Task: estimate the vdW-DF3-opt1 result for Ti<sub>2</sub>NSb (space group R3m).
Answer: formation energy -1.19 eV/atom